Calculated properties

Tl2GeF4 in Fmm2
functional: r2SCAN
calculated least direct gap: 3.31 eV
calculated band gap with spin-orbit coupling: 2.67 eV

ZrTaS4 in P2/m
functional: r2SCAN+rVV10
field gradient Vzz (Zr): -3.39 ×10²¹ V/m²
field gradient's asymmetry (Zr): 0.37
quadrupole coupling size (Zr): 14.4 MHz
highest NQR line (Zr): 4.21 MHz
field gradient Vzz (Ta): -12.8 ×10²¹ V/m²
field gradient's asymmetry (Ta): 0.49